Calculated properties

At the r2SCAN level, YMo2Al4 (I4/mmm) shows a DOS(E_F) of 0.45 per eV per atom.
At the r2SCAN level, Ti3Fe3N (Fd-3m) shows a J_s of 0.59 T and a spin polarization at E_F of 14 %.
According to r2SCAN, orthorhombic ZrPt5Au2 (Fmmm, no. 69) has a 400–700 nm absorption cross section per volume of a sphere in water in the small-particle limit of 11 μm²/μm³ and a 700–1350 nm absorption cross section per volume of a sphere in water in the small-particle limit of 3.1 μm²/μm³.
According to r2SCAN, cubic TiMn3Co4 (Im-3m, no. 229) has a minimum Mn–Co interatomic distance of 2.50 Å and a minimum Ti–Co interatomic distance of 2.50 Å.